{"formula": "amorphous-phase Al2SiO5", "case": "reaction Al-O + H2 → Al-H + H-O of one molecule with one Al-O bond, molecular precursor state for attack at Al bonded to 5 O, leaving O bonded to 3 Al at 124° and 127° to the target bond, a single 1.92 Å bond selected for low TS energy", "xc": "r²SCAN+rVV10", "remark": "a learned potential made the glass", "distance from the attacked Al to the leaving O [Å]": 1.93, "distance from the attacked Al to the molecule's attacking H [Å]": 2.39, "distance from the molecule's attacking H to the transferred H [Å]": 0.76, "distance from the leaving O to the transferred H [Å]": 2.51}
{"formula": "amorphous LaAlO3", "case": "reaction Al-O + NH3 → Al-NH2 + H-O of one molecule with one Al-O bond, at one 1.79 Å bond picked as typical, with the attacked Al bonded to 4 O, and the leaving O to 2 Al and 1 La at angles of 93° and 126° to the bond, in the product", "xc": "r²SCAN+rVV10", "remark": "a learned potential made the glass; other bonds change too; the attacked bond doesn't fully break", "distance from the attacked Al to the leaving O [Å]": 1.90, "distance from the attacked Al to the molecule's N [Å]": 1.88, "distance from the molecule's N to the transferred H [Å]": 3.13, "distance from the leaving O to the transferred H [Å]": 1.08}